Within PBEsol on HSE06 geometries, Fe_Si in c-elemental silicon (charge +1, spin 3/2, about Cs symmetry, nucleus: Si with 3 Si at 2.32 to 2.37 Å and 1 Fe at 2.39 Å, 2.39 Å from the atom with the most spin, mean of 2 alike) (remark: not fully relaxed; another electronic state than HSE06's; may be spin-contaminated; not a gapped ground state in this method; sensitive to the k-mesh; rough, as it's sensitive to the k-mesh; the isotropic part lacks core polarization) is found to have an isotropic HFCC of ²⁹Si of 8.48 MHz and a silicon-29 dipolar hyperfine coupling constant (A∥ − A_iso)/2 of 0.91 MHz.

Within HSE06, Pt_i in β-trisilicon tetranitride (space group #176) (charge -1, spin 1/2, about C3h symmetry, nucleus: Si with 4 N at 1.72 to 1.74 Å, 3.97 Å from the atom with the most spin, mean of 6 alike) (remark: this charge is never the stable one; the isotropic part lacks core polarization) is found to have an isotropic HFCC of ²⁹Si of 0.33 MHz and a silicon-29 dipolar hyperfine coupling constant (A∥ − A_iso)/2 of -0.34 MHz.

Within DD-PBE0 on HSE06 geometries, a vacancy of C next to a vacancy of C in 3C-SiC (space group F-43m) (3C polytype, charge +1, spin 1/2, about Cs symmetry, nucleus: Si with 4 C at 1.88 to 1.89 Å, 3.05 Å from the atom with the most spin, mean of 2 alike) (remark: the isotropic part lacks core polarization) is found to have an isotropic HFCC of ²⁹Si of -16.7 MHz and a silicon-29 dipolar hyperfine coupling constant (A∥ − A_iso)/2 of -2.37 MHz.

Within DD-PBE0 on HSE06 geometries, Pt_i in quartz (silicon(IV) oxide) (space group #154) (charge +1, spin 1/2, about C2 symmetry, nucleus: Si with 4 O at 1.59 to 1.68 Å, 2.92 Å from the atom with the most spin, mean of 2 alike) (remark: the isotropic part lacks core polarization) is found to have an isotropic HFCC of ²⁹Si of 1.27 MHz and a silicon-29 dipolar hyperfine coupling constant (A∥ − A_iso)/2 of -0.49 MHz.